strontium iron scandium oxide (SrFeScO4) in C2/m | r2SCAN+U | ρ_calc: 4.98 g/cm^3 | signed distance to the hull of all other phases (positive above): 73 meV per atom
EuNb3S6 in P6322 | r2SCAN | ρ_calc: 4.81 g/cm^3 | signed distance to the hull of all other phases (positive above): -36 meV per atom | energy of cohesion: 5.52 eV atom⁻¹ | DOS(EF): 0.51 per eV per atom